First-principles data

Within DFT (r2SCAN), monoclinic Y$_{4}$S$_{3}$ (space group C2/m) is found to have an imaginary part of the interband dielectric function at 0.5 eV of 44, an imaginary part of the interband dielectric function at 0.75 eV of 39, an imaginary part of the interband dielectric function at 1 eV of 28, an imaginary part of the interband dielectric function at 1.25 eV of 25, an imaginary part of the interband dielectric function at 1.5 eV of 25 and an imaginary part of the interband dielectric function at 2 eV of 13.
monoclinic La$_{4}$GeSb$_{2}$Se (space group P2/m) was studied in r²SCAN+rVV10, where its imaginary part of the interband dielectric function at 3 eV equals 9.4 and its imaginary part of the interband dielectric function at 5 eV equals 9.8.
Ti3TaGa2N2 (space group P3m1) was studied in DFT (r2SCAN), where its imaginary part of the interband dielectric function at 3 eV equals 13 and its imaginary part of the interband dielectric function at 5 eV equals 11.
orthorhombic Pd$_{6}$SiBi$_{2}$ (space group Immm) was studied in DFT (r2SCAN), where its imaginary part of the interband dielectric function at 3 eV equals 11 and its imaginary part of the interband dielectric function at 5 eV equals 6.1.
Within DFT (r2SCAN), cubic AgMg$_{7}$ (space group Fm$\bar{3}$m) is found to have an imaginary part of the interband dielectric function at 0.5 eV of 59, an imaginary part of the interband dielectric function at 0.75 eV of 75, an imaginary part of the interband dielectric function at 1 eV of 54, an imaginary part of the interband dielectric function at 1.25 eV of 28, an imaginary part of the interband dielectric function at 1.5 eV of 18 and an imaginary part of the interband dielectric function at 2 eV of 8.7.
monoclinic Al$_{11}$PdY (space group C2/m) was studied in DFT (r2SCAN), where its imaginary part of the interband dielectric function at 3 eV equals 14 and its imaginary part of the interband dielectric function at 5 eV equals 4.3.
Within DFT (r2SCAN), tetragonal Ir$_{4}$NbY$_{2}$Si$_{3}$ (space group P$\bar{4}$m2) is found to have an imaginary part of the interband dielectric function at 3 eV of 18 and an imaginary part of the interband dielectric function at 5 eV of 11.
orthorhombic CrWB$_{2}$ (space group Amm2) was studied in DFT (r2SCAN), where its imaginary part of the interband dielectric function at 3 eV equals 14 and its imaginary part of the interband dielectric function at 5 eV equals 12.
orthorhombic Al$_{3}$Ga$_{8}$In$_{3}$ (space group Immm) was studied in DFT (r2SCAN), where its imaginary part of the interband dielectric function at 0.5 eV equals 224, its imaginary part of the interband dielectric function at 0.75 eV equals 155, its imaginary part of the interband dielectric function at 1 eV equals 120, its imaginary part of the interband dielectric function at 1.25 eV equals 89, its imaginary part of the interband dielectric function at 1.5 eV equals 61 and its imaginary part of the interband dielectric function at 2 eV equals 28.
Within DFT (r2SCAN), Ta5Ge (space group Cmmm) is found to have an imaginary part of the interband dielectric function at 3 eV of 16 and an imaginary part of the interband dielectric function at 5 eV of 16.
Within DFT (r2SCAN), tetragonal PtLaCa$_{2}$Sr (space group P4/mmm) is found to have an imaginary part of the interband dielectric function at 3 eV of 5.6 and an imaginary part of the interband dielectric function at 5 eV of 3.5.
tetragonal Ag$_{5}$Ca$_{4}$Ba (space group P4/mmm) was studied in DFT (r2SCAN), where its imaginary part of the interband dielectric function at 3 eV equals 5.4 and its imaginary part of the interband dielectric function at 5 eV equals 3.1.
Within DFT (r2SCAN), cubic Cu$_{2}$MgY (space group Fm$\bar{3}$m) is found to have an imaginary part of the interband dielectric function at 0.5 eV of 66, an imaginary part of the interband dielectric function at 0.75 eV of 37, an imaginary part of the interband dielectric function at 1 eV of 18, an imaginary part of the interband dielectric function at 1.25 eV of 11, an imaginary part of the interband dielectric function at 1.5 eV of 10 and an imaginary part of the interband dielectric function at 2 eV of 5.4.
orthorhombic RhBaGe$_{2}$ (space group Cmcm) was studied in DFT (r2SCAN), where its imaginary part of the interband dielectric function at 3 eV equals 8.6 and its imaginary part of the interband dielectric function at 5 eV equals 7.3.
Within DFT (r2SCAN), tetragonal GaPdRhHf (space group I$\bar{4}$m2) is found to have an imaginary part of the interband dielectric function at 0.5 eV of 61, an imaginary part of the interband dielectric function at 0.75 eV of 33, an imaginary part of the interband dielectric function at 1 eV of 22, an imaginary part of the interband dielectric function at 1.25 eV of 21, an imaginary part of the interband dielectric function at 1.5 eV of 25 and an imaginary part of the interband dielectric function at 2 eV of 22.
Within DFT (r2SCAN), tetragonal PtIr (space group P4/nmm) is found to have an imaginary part of the interband dielectric function at 0.5 eV of 210, an imaginary part of the interband dielectric function at 0.75 eV of 123, an imaginary part of the interband dielectric function at 1 eV of 91, an imaginary part of the interband dielectric function at 1.25 eV of 65, an imaginary part of the interband dielectric function at 1.5 eV of 42 and an imaginary part of the interband dielectric function at 2 eV of 27.
Within DFT (r2SCAN), tetragonal Ga$_{5}$IrRu$_{4}$ (space group P4/mmm) is found to have an imaginary part of the interband dielectric function at 3 eV of 12 and an imaginary part of the interband dielectric function at 5 eV of 6.1.
trigonal PtPdGe$_{2}$ (space group P$\bar{3}$m1) was studied in DFT (r2SCAN), where its imaginary part of the interband dielectric function at 3 eV equals 8.0 and its imaginary part of the interband dielectric function at 5 eV equals 7.6.
Sm2CoGa8 (space group P4/mmm) was studied in DFT (r2SCAN), where its imaginary part of the interband dielectric function at 3 eV equals 19 and its imaginary part of the interband dielectric function at 5 eV equals 7.1.
Within DFT (r2SCAN), tetragonal Al$_{8}$Ni$_{4}$Hf (space group I4/mmm) is found to have an imaginary part of the interband dielectric function at 3 eV of 14 and an imaginary part of the interband dielectric function at 5 eV of 13.
Within DFT (r2SCAN), orthorhombic Rh$_{5}$BaAs$_{3}$ (space group Cmcm) is found to have an imaginary part of the interband dielectric function at 3 eV of 12 and an imaginary part of the interband dielectric function at 5 eV of 6.7.
TaNbP (space group Pnma) was studied in DFT (r2SCAN), where its imaginary part of the interband dielectric function at 0.5 eV equals 105, its imaginary part of the interband dielectric function at 0.75 eV equals 64, its imaginary part of the interband dielectric function at 1 eV equals 53, its imaginary part of the interband dielectric function at 1.25 eV equals 35, its imaginary part of the interband dielectric function at 1.5 eV equals 25 and its imaginary part of the interband dielectric function at 2 eV equals 22.
tetragonal Ga$_{3}$Rh$_{4}$YLa$_{2}$ (space group P$\bar{4}$m2) was studied in DFT (r2SCAN), where its imaginary part of the interband dielectric function at 3 eV equals 17 and its imaginary part of the interband dielectric function at 5 eV equals 6.4.
Within DFT (r2SCAN), rhombohedral ZnAg$_{2}$Ba (space group R$\bar{3}$m) is found to have an imaginary part of the interband dielectric function at 3 eV of 4.0 and an imaginary part of the interband dielectric function at 5 eV of 3.6.
orthorhombic SnSb$_{3}$ (space group Pmm2) was studied in r²SCAN+rVV10, where its imaginary part of the interband dielectric function at 0.5 eV equals 71, its imaginary part of the interband dielectric function at 0.75 eV equals 50, its imaginary part of the interband dielectric function at 1 eV equals 48, its imaginary part of the interband dielectric function at 1.25 eV equals 72, its imaginary part of the interband dielectric function at 1.5 eV equals 52 and its imaginary part of the interband dielectric function at 2 eV equals 30.
cubic IrRuMnTa (space group F$\bar{4}$3m) was studied in DFT (r2SCAN), where its imaginary part of the interband dielectric function at 3 eV equals 27 and its imaginary part of the interband dielectric function at 5 eV equals 12.
rhombohedral In$_{2}$Au$_{2}$Pd$_{3}$ (space group R$\bar{3}$m) was studied in DFT (r2SCAN), where its imaginary part of the interband dielectric function at 0.5 eV equals 78, its imaginary part of the interband dielectric function at 0.75 eV equals 39, its imaginary part of the interband dielectric function at 1 eV equals 17, its imaginary part of the interband dielectric function at 1.25 eV equals 8.5, its imaginary part of the interband dielectric function at 1.5 eV equals 6.3 and its imaginary part of the interband dielectric function at 2 eV equals 8.7.
Within r²SCAN+rVV10, tetragonal GaLa$_{5}$Te$_{4}$ (space group I4/m) is found to have an imaginary part of the interband dielectric function at 0.5 eV of 19, an imaginary part of the interband dielectric function at 0.75 eV of 11, an imaginary part of the interband dielectric function at 1 eV of 15, an imaginary part of the interband dielectric function at 1.25 eV of 11, an imaginary part of the interband dielectric function at 1.5 eV of 7.9 and an imaginary part of the interband dielectric function at 2 eV of 7.1.
tetragonal Zn$_{2}$Ag$_{4}$Ba (space group I4/mmm) was studied in DFT (r2SCAN), where its imaginary part of the interband dielectric function at 3 eV equals 7.6 and its imaginary part of the interband dielectric function at 5 eV equals 4.3.
Within DFT (r2SCAN), tetragonal PdIr$_{4}$Ta$_{5}$ (space group P4/mmm) is found to have an imaginary part of the interband dielectric function at 3 eV of 21 and an imaginary part of the interband dielectric function at 5 eV of 13.
Within DFT (r2SCAN), LaRhC2 (space group Cc) is found to have an imaginary part of the interband dielectric function at 0.5 eV of 4.5, an imaginary part of the interband dielectric function at 0.75 eV of 4.7, an imaginary part of the interband dielectric function at 1 eV of 8.8, an imaginary part of the interband dielectric function at 1.25 eV of 8.0, an imaginary part of the interband dielectric function at 1.5 eV of 8.2 and an imaginary part of the interband dielectric function at 2 eV of 18.
Tb2InGe2 (space group P4/mbm) was studied in DFT (r2SCAN), where its imaginary part of the interband dielectric function at 0.5 eV equals 31, its imaginary part of the interband dielectric function at 0.75 eV equals 25, its imaginary part of the interband dielectric function at 1 eV equals 28, its imaginary part of the interband dielectric function at 1.25 eV equals 29, its imaginary part of the interband dielectric function at 1.5 eV equals 24 and its imaginary part of the interband dielectric function at 2 eV equals 25.